DFT results

| Compound | Symmetry | Functional | Average distance from Cu to its 15 nearest neighbors [Å] |
|---|---|---|---|
| orthorhombic Cu$_{2}$ReCo$_{3}$Si$_{3}$ | Amm2, #38 | r2SCAN meta-GGA | 2.704 |